Calculated properties

formula  symmetry  functional  formation energy [eV/atom]
Mo1 Se3 Te1 W1  Pm  rev-vdW-DF2  -0.45